Calculated properties

compound & case & method & remark & result \\
\hline
clean Ru(0001) & C atom (in C4CrO4; bonded to O and Cr; one of 2 alike) of reacted Cr(CO)6 (split into C4CrO4 (on Ru) and 2 × CO (on Ru)), surface coverage 0.99 nm⁻² & r2SCAN ΔSCF on r2SCAN+rVV10 geometries & its lab check passed, but had no case like this; other products may be lower & BE(C 1s) relative to the Fermi edge with single-line experimental calibration 285.30 eV \\
clean Rh(111) & C atom (in CO; bonded to O, and to 3 Rh of the surface) of reacted COS (split into CO (on Rh) and S (on Rh)), surface coverage 1.01 nm⁻² & r2SCAN ΔSCF on r2SCAN+rVV10 geometries & its lab check passed, but had no case like this; other products may be lower & BE(C 1s) relative to the Fermi edge with single-line experimental calibration 285.22 eV \\
bare RuAl(110) & C atom (in C5MoO5; bonded to O and Mo, and to 2 Ru of the surface; one of 2 alike) of reacted Mo(CO)6 (split into C5MoO5 (on Al and Ru) and CO (on Al and Ru)), coverage 1.00 per nm² & RPBE ΔSCF on r2SCAN+rVV10 geometries & its lab check passed, but had no case like this; other products may be lower & BE(C 1s) relative to the Fermi edge with single-line experimental calibration 285.22 eV \\
(101) surface of α-cristobalite SiO$_2$ with a single-silanol density of 4.9 nm⁻² & C atom (in C6H18HfN3; bonded to 3 H and C; one of 2 alike) of the adsorbed product of the step O-Hf(NEtMe)3* + NH3 → O-Hf(NH2)(NEtMe)2* + HNEtMe (earlier: Hf(NEtMe)4 binds at O-H and loses NEtMe as HNEtMe), surface coverage 0.61 nm⁻² & HSE06 ΔSCF on r2SCAN+rVV10 geometries & its lab check passed, but had no case like this; the product may have lower forms & E$_B$(C 1s) (adsorbate-free surface E$_{vac}$ = 0, calibrated to one experimental line) 289.78 eV \\
hydroxylated ($\bar{1}$11) surface of monoclinic HfO$_2$ with 2.3 terminal and 2.3 bridging OH groups per nm² & C atom (in C2H5S; bonded to 3 H and C) of the adsorbed product of the step OH* + EtSH → SEt* + H2O, surface coverage 0.76 nm⁻² & HSE06 ΔSCF on r2SCAN+rVV10 geometries & its lab check passed, but had no case like this; the product may have lower forms & E$_B$(C 1s) (adsorbate-free surface E$_{vac}$ = 0, calibrated to one experimental line) 289.68 eV \\
clean TiN(100) surface & C atom (bonded to 3 H and N; one of 6 alike) of intact adsorbed SiH(NMe2)3, surface coverage 0.86 nm⁻² & RPBE ΔSCF on r2SCAN+rVV10 geometries & its lab check passed, but had no case like this; the hole is probably overscreened in this small cell & BE(C 1s) relative to the Fermi edge with single-line experimental calibration 286.52 eV \\
0.5 ML O(3-fold hollow)/Mo(110)-(2×1) & C atom (bonded to H and 2 N; C-N 1.34 Å) of intact adsorbed 1,2,4-triazole, surface coverage 0.89 nm⁻² & r2SCAN ΔSCF on r2SCAN+rVV10 geometries & its lab check passed, but had no case like this & BE(C 1s) relative to the Fermi edge with single-line experimental calibration 285.81 eV \\
dimerized Si(100) (2×1) with a monolayer of Cl, one on each dimer atom & C atom (in C4H10Al; bonded to 2 H, C and Al; one of 2 alike) of reacted AlEt3 (split into C4H10AlCl (with Cl from the slab, with no bond to the surface) and C2H5 (on Si)), surface coverage 0.85 nm⁻² & PBEsol ΔSCF on r2SCAN+rVV10 geometries & its lab check passed, but had no case like this; other products may be lower & E$_B$(C 1s) (adsorbate-free surface E$_{vac}$ = 0, calibrated to one experimental line) 288.46 eV \\